DFT results

Si$_{0.5}$Ge$_{0.5}$(001)-2×1 with H surface coverage, in-plane lattice constant fixed to that of Si (ε = −2.0%), reaction H* + H* → H2(g) (recombinative desorption) at neighbouring atoms of two dimers in one row (Si-H and Si-H), 2.36 nm² cell / transition-state theory on RPBE//r²SCAN+rVV10 (remark: r2SCAN+rVV10 missed its lab check on barriers; one random arrangement of the alloy) / log10 of the rate constant in s⁻¹ at 400 °C -1.7 / log10 of the rate constant in s⁻¹ at 600 °C 2.0 / log10 of the rate constant in s⁻¹ at 800 °C 4.4 / log10 of the rate constant in s⁻¹ at 1000 °C 6.0
a (001) superlattice of perovskite SrTiO3 and BaTiO3, 3 and 1 cation planes in turn, stress-free / PBEsol (remark: not checked against measurements) / E$_{form}$ from 0.75 perovskite-type SrTiO$_3$ and 0.25 perovskite-type BaTiO$_3$ 11.2 meV per formula unit
SiH2I2 adsorbed on bare α-Al2O3(0001), coverage 0.73 per nm², intact / HSE06-D3//r²SCAN+rVV10 (remark: not checked against measurements; at best metastable, as a reacted form is lower in r2SCAN+rVV10) / E$_{ads}$ (negative for stable adsorption) -1.67 eV
AsIn, Si$_{In}$, charge +1 / r²SCAN + T-matrix (remark: not checked against measurements; the defect's scattering is probably a little low; a weak resonance can come from the cell's size; the host's gap nearly or wholly closes in this functional) / resonance frequency for phonon scattering 2.5 THz
Cd$_7$Sc (Cmcm), r2SCAN structure, axes a < c < b / PBEsol / resistivity–mean free path product for transport along a, constant-λ approximation 17.6 ×10⁻¹⁶ Ω m² / ρ₀λ product along b (constant mean free path approximation) 16.2 ×10⁻¹⁶ Ω m² / resistivity–mean free path product for transport along c, constant-λ approximation 17.0 ×10⁻¹⁶ Ω m² / resistivity-mean free path product ρλ in the constant-λ approximation (from the orientationally averaged conductivity) 16.9 ×10⁻¹⁶ Ω m²
free pair of neutral potassium and zinc atoms, lowest electronic state found, relative to the separate atoms / scalar-relativistic PBE0 (remark: not checked against measurements) / interaction energy ΔE$_{int}$ at 0.2 Å 10633.2 eV / interaction energy ΔE$_{int}$ at 0.25 Å 6523.7 eV / interaction energy ΔE$_{int}$ at 0.3 Å 4196.1 eV / interaction energy ΔE$_{int}$ at 0.35 Å 2838.3 eV / interaction energy ΔE$_{int}$ at 0.4 Å 2012.2 eV / interaction energy ΔE$_{int}$ at 0.45 Å 1477.0 eV
the gas-phase oxidative addition Rh(MeCp) + NH3 → RhH(MeCp)(NH2) / r²SCAN-D4//ωB97X-D3(BJ) (remark: the same calculation in ωB97M-V missed its lab check on activation energies) / transition-state enthalpy relative to the separated reactants at 298 K for the triplet pathway -35.4 kJ mol⁻¹
Al (Fm$\bar{3}$m), free-standing 2.99 nm thick (100) film, 15 atomic layers, 300 K, current along [011], by projection on atomic spheres / r2SCAN / percentage of ballistic conductance due to states more than 75% localized within 5 Å of the surface 0.0 %
ScF$_3$(100) (6-fold coordinated site), reaction Sc* + 3 F* + 2 HCl(g) → Sc vacancy + ScFCl2(g) + 2 HF(g) at a top Sc atom (originally bonded to 6 F), 1.62 nm² cell / rev-vdW-DF2//r²SCAN+rVV10 (remark: r2SCAN+rVV10 missed its lab check on which materials etch; includes a rearrangement of the surface; the vacancy's form may be peculiar to r2SCAN+rVV10) / overall reaction energy, normalised to the number of atoms removed 4.68 eV
detachment of (CH$_3$)$_3$CNH$_2$ from the Mo center of Mo((CH$_3$)$_3$CNH$_2$)(NH)* yielding Mo(NH)* and (CH$_3$)$_3$CNH$_2$* on the Mo/N termination of β-Mo$_2$N(001) / harmonic transition-state theory on optB88-vdW//rev-vdW-DF2 (remark: the same calculation in rev-vdW-DF2 missed its lab check on barriers; no saddle, and the path may rise further) / 200 °C forward rate constant, log10(k/s⁻¹) 8.1 / 300 °C forward rate constant, log10(k/s⁻¹) 8.8 / 400 °C forward rate constant, log10(k/s⁻¹) 9.3
electron-induced dipolar dissociation of gaseous TiCl$_2$(OH)$_2$ into TiCl$_2$(OH)⁺ and OH⁻ / r²SCAN-D4//ωB97X-D3(BJ) (remark: not checked against measurements) / thermodynamic threshold (T = 0 K) 11.18 eV
(110) face of silicon in which every outermost atom carries one hydrogen atom, GeH4 adsorbed, 1.25 nm² cell / r²SCAN+rVV10 / change in the cell's dipole moment on adsorption (positive if its positive end points outward) 0.01 e Å / shift in the adsorption energy due to zero-point vibrations 0.02 eV / entropy change on adsorption (harmonic approximation, 250 °C, 1 bar) -103 J/(mol K)
gas-phase dissociative electron attachment e⁻ + CH2NHMe → CH3NHCH + H⁻, parent molecule: methylaminomethyl radical / r²SCAN-D4//ωB97X-D3(BJ) (remark: not checked against measurements) / thermodynamic threshold (T = 0 K) 2.52 eV
a-In–Ga–Zn–O with cation ratio In:Ga:Zn = 2:2:1, O atom (bonded to 1 In, 2 Ga and 1 Zn; 3.74 Å from the defect) at interstitial H (charge -1; as a hydroxyl; nearest metals Zn at 2.3 Å, Zn at 2.4 Å, Ga at 2.7 Å, Zn at 2.7 Å and Ga at 2.7 Å) / HSE06 on r²SCAN geometries (remark: such values missed their lab check; a learned potential made the glass; the structure isn't a minimum in HSE06; metals trap two of the electrons, and in HSE06 such forms are almost never as stable as charge +1) / ¹⁷O quadrupole coupling C_Q (eQV_zz/h) -3.56 MHz
a-In–Ga–Zn–O with cation ratio In:Ga:Zn = 1:1:2, O atom (bonded to 1 In, 1 Ga and 2 Zn; 3.21 Å from the defect) at an O vacancy holding two H (charge 0; as two H on metals; the missing O was bonded to 1 In, 1 Ga and 2 Zn; nearest metals In at 1.9 Å, Zn at 2.4 Å, Zn at 2.4 Å, Ga at 2.7 Å and Zn at 3.4 Å) / LAK on r²SCAN geometries (remark: such values missed their lab check; a learned potential made the glass; includes a lasting rearrangement of the glass) / ¹⁷O quadrupole coupling C_Q (eQV_zz/h) 2.80 MHz
CuAl (C2/m), 0.2 at.% excess Al, cell with β = 125° / r²SCAN + dilute-defect thermodynamics (remark: this method missed its lab check on diffusion in compounds; a lower path may exist) / apparent c-axis diffusion activation energy at 300 °C, Al antisite–vacancy complex mechanism, formation plus migration 1.55 eV / apparent c-axis diffusion activation energy at 300 °C, Cu antisite–vacancy complex mechanism, formation plus migration 3.71 eV
clean (111) surface of platinum, C atom (in C5H5Ru; bonded to H, 2 C and Ru; one of 5 alike) of the adsorbed product of the step RuCp2 → Ru(C5H5)* + C5H5*, coverage 0.94 per nm² / PBEsol ΔSCF on r²SCAN+rVV10 geometries (remark: its lab check passed, but had no case like this; the program warned about the relaxation's electronic state; the product may have lower forms) / binding energy of the C 1s photoemission line (zero at the Fermi level, calibrated using one measured line) 284.49 eV
phosphosilicate glass with one P to eight Si (modelled as Si32P4O74), reaction Si-O + H2 → Si-H + H-O of one molecule with one Si-O bond, at one 1.63 Å bond picked as typical, with the attacked Si bonded to 4 O, and the leaving O to 2 Si at an angle of 130° to the bond / r²SCAN+rVV10 (remark: not checked against measurements; the glass is a bond-switching model) / relative energy ΔE of the reactant complex (free gas + empty glass = 0) -0.11 eV
(0001) surface of β-Si$_3$N$_4$ with NH$_2$ and NH coverages of 6.0 and 6.0 nm⁻², Hf atom (bonded to 4 O, and to N of the surface) of intact adsorbed Hf(OMe)4, coverage 0.67 per nm² / r²SCAN ΔSCF on r²SCAN+rVV10 geometries (remark: its lab check passed, but had no case like this; its calibration, in a metal, may not carry over; less sure for a transition metal in a compound) / Hf 4f7/2 XPS peak position on a binding-energy scale zeroed at the adsorbate-free surface's vacuum level and calibrated with one measured line 20.19 eV
clean (111) surface of copper, Cl atom (bonded to Ta, and to Cu of the surface; one of 4 alike) of intact adsorbed TaCl5, coverage 1.14 per nm² / RPBE ΔSCF on r²SCAN+rVV10 geometries (remark: not checked against measurements) / Cl 2p3/2 CLS w.r.t. Ta-bound Cl in TaCl$_5$(g) (heavy-neighbour distance 2.32 Å, adsorbate-free surface WF added) -2.09 eV
gas-phase reaction Hf(N(CH3)2)3Cp + SiH3NHSiH3 → Hf(N(SiH3)2)(N(CH3)2)3 + CpH, second reactant: a molecular model of an imide bridge; surface modeled: silicon nitride / ωB97M-V//ωB97X-D3(BJ) / Eckart tunneling coefficient of the highest-lying transition state at 100 °C 3 / Eckart tunneling coefficient of the highest-lying transition state at 200 °C 1.9 / Eckart tunneling coefficient of the highest-lying transition state at 300 °C 1.5 / Eckart tunneling coefficient of the highest-lying transition state at 400 °C 1.4
decomposition of surface-bound SiHSiH to 2 surface-bound SiH fragments on the Ru(10$\bar{1}$1) facet / rev-vdW-DF2 / TS bond distance of the cleaving Si–Si bond 3.05 Å / magnitude of the imaginary frequency at the transition state in the rigid-slab approximation 129 cm-1 / net Bader charge of the adsorbate at the transition state 0.84 e / ZPE(TS) − ZPE(reactant state) -0.02 eV
Gd-substituted Al$_{0.75}$Sc$_{0.25}$N in the zinc blende structure, with a Gd cation site fraction of 4.17%, stress-free, one quasi-random Al34Sc12Gd2N48 cell / LDA (remark: the same calculation in HSE06 missed its lab check; 4f levels left out) / calculated band-gap energy (counting any defect levels) 2.6 eV
Ba:ZrO$_2$ in the antipolar Pbca phase, 3.12 cation% Ba, with compensating V_O on 1.56% of O sites, clamped to the polar phase's (111) plane at +3% biaxial strain, in its own lowest orientation, one quasi-random Zr31BaO63 cell / r²SCAN+rVV10 / volume per cation site 35.37 Å³ / in-plane film stress, averaged over the two in-plane directions (tensile > 0) 9.5 GPa
a-In–Ga–Zn–O with cation ratio In:Ga:Zn = 1:1:4, O atom (bonded to 1 In, 1 Ga and 1 Zn at 1.79 to 2.09 Å), defect-free, quenched sample 4 / LAK on r²SCAN geometries (remark: such values missed their lab check; a learned potential made the glass) / ¹⁷O quadrupole coupling C_Q (eQV_zz/h) 4.01 MHz
gas-phase dissociative electron attachment e⁻ + Co(CO)(NO)(NCMe) → Co(NO)(NCMe)⁻ + CO, NCMe: acetonitrile / PBE0-D3(BJ)//ωB97X-D3(BJ) (remark: not checked against measurements) / thermodynamic threshold (T = 0 K) 0.41 eV
monoclinic (P21/c) HfO2 with La on 6.25% of the cation sites and compensating vacancies on 1.56% of the O sites, with the dopants filling adjacent cation planes in turn, normal to the polar phase's c axis, stress-free, Hf30La2O63 cell / HSE06 on r²SCAN+rVV10 geometries (remark: not checked against measurements) / energy relative to the polar orthorhombic Pca2_1 phase -41.0 meV per formula unit
the aqueous oxidation of the Si-Si bond of SiH(OSiH3)2-SiH3 (a cluster model of silicon's native oxide) by peracetic acid, 3 further explicit waters, etchant at 1 mol/L, multistep oxidation / PBE0-D3(BJ)/SMD//B3LYP-D4 (remark: this method missed its lab check; the change with temperature is unreliable) / log10 of the pseudo-first-order Eyring rate constant per bond in s⁻¹ at 80 °C and 1 mol/L etchant 0.5
low-density a-InGaZnO$_4$ model with ρ = 4.75 g·cm⁻³, O atom (bonded to 1 Ga and 2 Zn at 1.83 to 1.93 Å), defect-free, quenched sample 5 / LAK on r²SCAN geometries (remark: such values missed their lab check; a learned potential made the glass) / ¹⁷O quadrupole coupling C_Q (eQV_zz/h) 4.38 MHz
Al:Hf$_{0.5}$Zr$_{0.5}$O$_2$ in the antipolar Pbca phase, 6.25 cation% Al, with compensating V_O on 1.56% of O sites, clamped to the polar phase's (001) plane at -1% biaxial strain, in its own lowest orientation, one quasi-random Hf15Zr15Al2O63 cell / r²SCAN+rVV10 (remark: not checked against measurements) / calculated band-gap energy (counting any defect levels) 4.2 eV
α-cristobalite SiO2(101) with 4.9 single silanols per nm², reaction O-H* + O-BCl2* → (O)2BCl* + HCl (later ligand exchange; following O-H* + BCl3 → O-BCl2* + HCl; the grafted B is bonded to one O of the surface), 1.63 nm² cell / transition-state theory on rev-vdW-DF2//r²SCAN+rVV10 (remark: r2SCAN+rVV10 missed its lab check on barriers) / log10 of the rate constant in s⁻¹ at 100 °C 1.7 / log10 of the rate constant in s⁻¹ at 200 °C 3.5 / log10 of the rate constant in s⁻¹ at 300 °C 4.7 / log10 of the rate constant in s⁻¹ at 400 °C 5.6
SH⁻ formation from Ta(SH)$_3$ by gas-phase DEA with loss of neutral Ta(SH)$_2$ / CCSD(T)//ωB97X-D3(BJ) (remark: not checked against measurements; a ground state's spin is unsure; the neutral has a lower form) / thermodynamic threshold (T = 0 K) 1.62 eV